MoSbO5 [R-3m] by r2SCAN+rVV10 (remark: the magnetic order is undecided) => maximum atomic magnetic moment μ_max 0.41 μB, magnetization 0.00 T, Fermi-level spin polarization magnitude 0.00 %